DFT results

HSE06 gives a Si atom (bonded to 1 H at 1.48 Å, 1 O at 1.76 Å and 2 Si at 2.33 to 2.34 Å; bonded to the added H; 0.9 Å into the Si from the interface) at interstitial H (charge +1; 0.1 Å into the amorphous SiO2 from the interface) in a stack of SiO₂ layer on the (110) surface of silicon (remark: one small model of the interface; atoms move off their sites) an intrinsic-atomic-orbital (IAO) charge of Si (ground state) of 0.50 e.